Within r2SCAN+rVV10, mercury sulfide (space group Pmn2₁) is found to have a me* along a of 0.18 m_e, an electron m* (∥ c) of 0.24 m_e and an electron effective mass along b of 0.34 m_e. When HgS (zinc blende, F-43m) is measured, the electron mass is 0.05 m_e.

Within DFT-r2SCAN, RbAsBrF3 (space group P-1) is found to have an electron m* at 17° relative to the a axis of 1.8 m_e, an electron effective mass m* along a direction tilted 15° from the reciprocal axis b* of 3.3 m_e and an effective electron mass at 12° to the [101] direction of 5.1 m_e.